Calculated properties

- S/Al(110) with 8.9 S atoms nm⁻² adsorbed on the originally clean surface, 0.90 nm² supercell: r2SCAN+rVV10 (remark: a rebuilt layer, which a real surface needn't reach; from a provisional projection) mean S-Al ICOHP (added S bonded to 3 Al) -4.53 eV, mean S-Al bond order ICOBI (added S bonded to 3 Al) 0.66